Simulation summary

Formula, Symmetry, System, Functional, Result, experiment
InCl2F, #71, -, r²SCAN+rVV10, volume 22.1 Å³ per atom, -
ScLiO2, #141, -, r²SCAN, net moment 0.00 μB per atom, -
Al10Ga2NiMgSc, #99, spin-orbit: if heavy, r²SCAN, "phonon-limited resistivity at 300 K along the best direction in r2SCAN, with any correction for spin-orbit coupling 7.15 μΩ cm; ratio of the highest to the lowest resistivity by direction in r2SCAN, with any correction for spin-orbit coupling 4.47; phonon-limited resistivity at 77 K by Ziman's formula in r2SCAN, with any correction for spin-orbit coupling 1.12 μΩ cm; rise of the phonon-limited resistivity with temperature at 300 K in r2SCAN, with any correction for spin-orbit coupling 0.386 % per K; Drude lifetime of the electrons at 300 K in r2SCAN, with any correction for spin-orbit coupling 14.2 fs; plasma energy in r2SCAN, with any correction for spin-orbit coupling 5.97 eV", -
YCa3Se3I, #221, -, r²SCAN+rVV10, least plasma energy over polarisations 4.57 eV; ratio of the second-greatest to the greatest of the three principal plasma energies 1; share of sunlight that a flat surface absorbs 48 %; transmittance of daylight through a film 200 nm thick 21 %; plasmonic quality −ε1/ε2 at 555 nm 0.00; reflectance at 555 nm 3 %, -
CdSc3O, #221, -, r²SCAN, volume 17.3 Å³ per atom, -
AgCu3P8, #14, -, PBEsol, volume 16.2 Å³ per atom, -
Mg3Te2Se2, #14, -, HSEsol, static permittivity 9.3, -
rhombohedral MoS2, -, -, HSE06+D3, net moment 0.00 μB per atom, -
WZ GaAs, -, temperature: 300, r²SCAN, lattice thermal conductivity in its best direction at 300 K by the Boltzmann equation in r2SCAN 38.58 W/(m K); mean lattice thermal conductivity with one isotope of each element at 300 K by the Boltzmann equation in r2SCAN 38.77 W/(m K); share of the heat-carrying phonons' scattering that is by four-phonon collisions at 300 K by the Boltzmann equation in r2SCAN 10.4 %; free path beyond which half of the heat is carried at 300 K by the Boltzmann equation in r2SCAN 144.9 nm; lattice thermal conductivity along a at 300 K by the Boltzmann equation in r2SCAN 38.58 W/(m K); lattice thermal conductivity along b at 300 K by the Boltzmann equation in r2SCAN 38.58 W/(m K), GaAs (F-43m): thermal conductivity 0.46 W/(cm K) (300 K)
W3Mg2O8, #186, -, "r²SCAN, of the electrons alone, at long wavelengths", refractive index 2.261; birefringence 0.555, -
SnHgCu2Te4(102) surface, #82, -, r²SCAN+rVV10, surface energy 0.46 J/m², -
BeAg2GeTe4, #82, -, r²SCAN, volume 28.7 Å³ per atom, -